1. IrAgCuAl in F-43m: LDA density of states within about 0.2 eV of the Fermi energy 0.345 states/eV per atom, ⟨v_F⟩ 7.595 10⁵ m/s, Voigt–Reuss–Hill shear modulus 35.23 GPa, polycrystalline Young's modulus (Hill) 99.86 GPa, elastic constant C11 202.9 GPa, elastic constant C12 200.4 GPa